Simulation summary

formula, space group, theory, onset of direct absorption at 1 per μm [eV], calculated onset above band gap [eV], onset of direct absorption at 10 per μm [eV], direct absorption at 589 nm [per μm], efficiency of an ideal solar cell 0.5 μm thick by direct absorption [%]
FeSn₂C₆N₆, P3̄, r2SCAN+rVV10 shifted to the HSE06 gap, 4.97, 0.22, 5.06, 0.00, 0.0